First-principles data

GaNbO4 (gallium niobate) [C2/m], biaxial ε∥ = +0.75%, (001) plane
functional: WC
calculated band-gap energy: 3.51 eV

Ag2CdPbTe4 [I-42m]
functional: r2SCAN meta-GGA
remark: without LO-TO splitting
maximum zone-center phonon frequency (no LO-TO splitting): 142 1/cm